bare monoclinic HfO$_2$($\bar{1}$11), reaction SiMe3(NMe2) → SiMe3* + NMe2* (dissociative adsorption), A = 1.31 nm² per surface cell
functional: RPBE//r2SCAN+rVV10
remark: not checked against measurements
pre-reaction adsorption energy, negative when bound: 0.31 eV
energy of the product relative to the separated reactants: 0.54 eV
reaction energy relative to the separated reactants, product at the best site found: 0.27 eV

homolytic cleavage of the Cu–S bond in gaseous CuS
functional: CCSD(T)//ωB97X-D3(BJ)
remark: not checked against measurements
BDE(0 K): 2.87 eV

gas-phase reaction Ga(dmap)3 → Ga(dmap)2 + dmap, dmap: 1-dimethylamino-2-propoxo
functional: a collision-limit estimate on r2SCAN-D4//PBE0-D3(BJ)
remark: not checked against measurements
log10 of an upper bound on the high-pressure rate constant in s⁻¹ at 200 °C: -16.9
log10 of an upper bound on the high-pressure rate constant in s⁻¹ at 300 °C: -10.1
log10 of an upper bound on the high-pressure rate constant in s⁻¹ at 400 °C: -5.4

α-quartz SiO2 (P3221), Ir on Si's site, net spin 2 μB at charge -3 and 1 μB at charge -4
functional: HISS
remark: the spin is unsure; an unsure charge correction; such barriers missed their lab check, and real ones can be far lower
electron capture barrier E$_b$ (classical, CCD, initial charge state q = -3): 0.03 eV
non-radiative electron-capture barrier by Marcus theory, starting from charge state -3: 0.03 eV